Calculated properties

- tetragonal AgGa8Y2 (No. 123): DFT-r2SCAN 400–700 nm absorption cross section per volume of a sphere in water in the small-particle limit 10 μm²/μm³, 700–1350 nm absorption cross section per volume of a sphere in water in the small-particle limit 3.3 μm²/μm³
- monoclinic Ag3Ga2Zn7 (No. 10): DFT-r2SCAN 400–700 nm absorption cross section per volume of a sphere in water in the small-particle limit 7.3 μm²/μm³, 700–1350 nm absorption cross section per volume of a sphere in water in the small-particle limit 2.0 μm²/μm³
- AuCu3-type Sn3U: DFT-r2SCAN 400–700 nm absorption cross section per volume of a sphere in water in the small-particle limit 12 μm²/μm³, 700–1350 nm absorption cross section per volume of a sphere in water in the small-particle limit 3.5 μm²/μm³
- Ca3Ir3Zn (Cmcm): DFT-r2SCAN 400–700 nm absorption cross section per volume of a sphere in water in the small-particle limit 17 μm²/μm³, 700–1350 nm absorption cross section per volume of a sphere in water in the small-particle limit 6.4 μm²/μm³